Calculated properties

Formula  Space group  System  Theory  Volume [Å³ per atom]
triclinic C4H20B4Cl2N2O6  P-1  pressure: 1 GPa  r2SCAN+D3(BJ)  8.6
hexagonal TaNbC2  P-6m2  pressure: 5 GPa  r²SCAN  11.0